Computed values

DFT (PBEsol) run on Zr2VSi2 (100) surface in P4/mbm, No. 127, 13.3 Å film finished: density of states within about 0.2 eV of the Fermi level = 0.736 states/eV per atom, spin polarisation near the Fermi level = -6.34 %, largest spin moment on one atom = 1.411 μB
hybrid DFT (HSE06) run on Rb2Ba3Cu2Sb2S10 in C2/m, neutral Sb-on-S antisite (next to 1 Cu and 1 S), 38-atom cell (remark: doubtful) finished: calculated widest gap near the Fermi level = 0.813 eV
DFT (r2SCAN) run on CdCN2 in R-3m, Be substituting for Cd, 1 in 13 finished: calculated widest gap near the Fermi level = 2.794 eV, calculated gap between filled and empty levels = 2.794 eV
SevenNet-l3i5 (machine-learned potential) run on ZrSnPt3Se10 in P3m1, neutral Pt vacancy (site 2 of 3), 45-atom cell, from the pure elements (remark: doubtful: it includes the strain energy of another functional's geometry) finished: formation energy = 2.21 eV
r²SCAN+SOC run on Hf3MoC4 in P-1, No. 2, N-for-C substitution (N_{C}) (next to 5 Hf and 1 Mo), 1 in 16 (remark: doubtful: it includes the strain energy of another functional's geometry) finished: substitution energy = -1.78 eV
GAM run on Pb3Sn2S3Se2 (110) surface in I4mm, No. 107, 8.9 Å film finished: electron affinity = 3.28 eV
PET-OMat-S (machine-learned potential) run on MgLa4Ru in F-43m, No. 216, Fe-for-Ru substitution (Fe_{Ru}), 1 in 4 finished: substitution energy = 1.18 eV
DFT (r2SCAN) run on CaPdIn2 (001) surface in Cmcm, No. 63, 11.6 Å film finished: mean distance to the nearest neighbour = 2.804 Å, distance between the film's outermost nuclei = 10.75 Å, shortest distance between two atoms = 2.730 Å
DFT (LDA) run on BaMgPtGe2 (100) surface in I-4m2, No. 119, 8.8 Å film finished: density of states within about 0.2 eV of the Fermi level = 0.508 states/eV per atom
PBEsol+DMFT run on wurtzite magnesium telluride in P63mc, No. 186, Mo-for-Mg substitution (Mo_{Mg}), 1 in 24 finished: largest lasting moment of a d shell in the paramagnet = 3.702 μB, largest instantaneous moment of a d shell = 3.818 μB
DFT (r2SCAN) run on HfGeTe in P4/nmm, (100) surface, 7.7 Å film finished: work function = 4.43 eV
PET-OMat-S (machine-learned potential) run on Y2AgCu4Ga3 in P-4m2, No. 115, neutral Ga vacancy (V_{Ga}) (5-fold site), 30-atom cell, from the pure elements finished: formation energy = 1.29 eV
LDA+U run on Cu2SiGeO6 in Pmm2, No. 25 finished: calculated band gap = 0.00 eV
DFT (r2SCAN) run on Zr4ZnGaC2 in P-6m2, No. 187 finished: lattice constant a = 3.323 Å, lattice constant c = 14.26 Å, density = 6.382 g/cm³, mean distance to the nearest neighbour = 2.473 Å, shortest distance between two atoms = 2.299 Å
DFT (r2SCAN) run on AuSnSb in R3, No. 146, Zn-for-Au substitution (Zn_{Au}) (site 1 of 3), 1 in 12 finished: substitution energy = 0.23 eV
DFT (PBEsol) run on CsAuC2 in P4/mmm, No. 123 finished: formation energy = 0.24 eV per atom
DFT (r2SCAN) run on NbRh in Pmma, No. 51, In-for-Rh substitution (In_{Rh}) (site 1 of 2), 1 in 12 finished: substitution energy = 1.16 eV
DFT (r2SCAN) run on Zr3Fe2Cu2P4 in P-3m1, No. 164, Hf-for-Zr substitution (Hf_{Zr}) (next to 6 Cu and 6 P), 1 in 9 finished: substitution energy = 0.45 eV
SCAN+rVV10 run on cesium strontium bromide (11-20) surface in R3c, No. 161, 12.5 Å film finished: ionization energy = 6.80 eV
vdW-DF-C09 run on Pt4SSe7 in P3m1, neutral Li interstitial, 36-atom cell, from the pure elements (remark: doubtful: it includes the strain energy of another functional's geometry) finished: formation energy = -1.19 eV
DFT (PBEsol) run on 8H-silicon carbide in P63mc, No. 186, Pd-for-Si substitution (Pd_{Si}) (site 1 of 4), 3.12% Pd (remark: doubtful: the moment doesn't fit the electron count, so bands are partly filled on this k-mesh) finished: net spin moment of the cell = 0.755 μB, largest spin moment on one atom = 0.216 μB
TASK run on HgSbTeI (010) surface in Cm, No. 8, 4.2 Å film finished: electron affinity = 2.87 eV
PBEsol+D3(BJ) run on Ba2Mg17 in R-3m, neutral Ba vacancy, 38-atom cell, Ba-rich (remark: doubtful: it includes the strain energy of another functional's geometry) finished: formation energy = 3.36 eV
DFT (PBEsol) run on Ba3Ti2PbO9 in P-3m1, No. 164, neutral Ba vacancy (V_{Ba}) (site 2 of 2), 30-atom cell, from the pure elements (remark: doubtful: the cell isn't fully relaxed) finished: formation energy = 9.04 eV